Simulation summary

RPBE gives a (10-10)-oriented Ca2Rh12Sb7 surface (space group P-6) (remark: on the Rh2Sb side of (10−10), nearest to Rh) a DFT-RPBE H2 dissociation barrier starting from the gas-phase molecule of 0.02 eV.